First-principles data

formula & space group & case & theory & formation energy [eV per atom] \\
\hline
monoclinic Li$_{3}$FeNbO$_{5}$ & Cm & - & r2SCAN+U & -2.4 \\
double perovskite La$_{2}$CoRuO$_{6}$ & - & - & r2SCAN+U & -2.6 \\
cubic Na$_{2}$CaAs & F$\bar{4}$3m & - & r2SCAN+rVV10 & -0.5 \\
tetragonal Tl$_{4}$CdF$_{6}$ & I4/mmm & - & HSEsol & -1.9 \\
orthorhombic LaAuZn & Pnma & - & GGA-PBE & -0.7 \\
tetragonal SrEuCu$_{4}$O$_{4}$ & I$\bar{4}$m2 & - & r²SCAN & -1.5 \\
monoclinic OsSbS & P2$_{1}$/c & - & r²SCAN & -0.3 \\
hexagonal LaAu$_{2}$ & P$\bar{6}$2m & - & r²SCAN & -0.9 \\
rhombohedral Ba$_{2}$CuO$_{2}$Br & R$\bar{3}$m & - & GGA-PBE & -2.1 \\
Ce4AuN4Br3 & Amm2 & - & r²SCAN & -1.7 \\
YRhAs & P-62m & - & GGA-PBE & -1.1 \\
tetragonal CsCuZn$_{2}$Se$_{3}$ & P4$_{2}$/mmc & - & HSE06 & -0.8 \\
cubic RbBaIrH$_{6}$ & F$\bar{4}$3m & - & r²SCAN & -0.6 \\
tetragonal TiCr$_{2}$H$_{6}$ & I4/mmm & spin-restricted & r²SCAN & -0.1 \\
orthorhombic K$_{2}$LiCuO$_{2}$ & Fmmm & - & r²SCAN & -1.3 \\
I3Br & Pmm2 & no spin & r2SCAN+rVV10 & 0.0 \\